According to HSE06 ΔSCF on r2SCAN+rVV10 geometries, a Cl atom (bonded to Al, and to Hf of the surface) of intact adsorbed AlMeCl2 on OH-terminated m-HfO2(-111) (terminal OH: 2.3 nm⁻², bridging OH: 2.3 nm⁻²) (surface concentration Γ = 0.76 nm⁻²) (remark: not checked against measurements; a bond of the surface opens) has a core-level Cl 2p3/2 binding-energy shift (relative to Cl bonded to Al in gaseous AlMeCl2) of -2.14 eV.